| Formula | System | Functional | Remark | Favoured charge state with the Fermi energy at the 4H-SiC VBM [e] | Most stable charge state when E_F lies at the CBM of 4H-SiC [e] |
|---|---|---|---|---|---|
| La_Si defect near the polar-face SiO2/4H-SiC interface | 3.0 Å into the amorphous SiO2 from interface 2, the C face, (000-1), of 4H-SiC against SiO2, at a site bonded to 1 C + 3 O | TASK | one site in one model; shallow levels aren't counted; includes a wider rearrangement of the stack | 1 | -1 |